DFT results

Compound, Case, Theory, Remark, s-like net spin within the atom's PAW radius [electrons], p-electron spin moment of the atom within its PAW sphere [electrons]
a-InGaZnO₄ cooled at a rate of 270 × 10¹² K/s, "O atom (neighbours Zn at 1.96 Å (which has 4 O), Zn at 2.04 Å (4 O), In at 2.14 Å (5 O), In at 2.31 Å (4 O); 5.13 Å from the defect) at an O vacancy holding one H (charge 0; as H on metal; the missing O was bonded to 2 In and 1 Ga; nearest metals Ga at 1.7 Å, In at 2.3 Å, In at 3.3 Å, Ga at 3.5 Å and Zn at 3.7 Å)", HSE06 on r2SCAN geometries, a learned potential made the glass; this form is never the stable one in HSE06, 0.010, 0.066